First-principles data

HSE predicts that the (010) surface of MnRh6Al5 (Cmmm) (18.9 Å film) (remark: doubtful: it includes the strain energy of another functional's geometry) has a surface energy per unit area of 2.28 J/m^2. GGA-PBEsol predicts that GaInS2Se (Cm) has a mean atomic volume of 24.3 Å^3/atom. r²SCAN gives a neutral N vacancy (site 2 of 3) in Zr7CN6 (C2/m) (relative to the pure elements, supercell of 42 atoms) an E_f of 3.39 eV. r²SCAN gives substitutional Bi on the Sn site in hexagonal SnTi3 (substituted fraction x = 1/6) a DOS near E_F (about ±0.4 eV) of 1.138 states/eV per atom.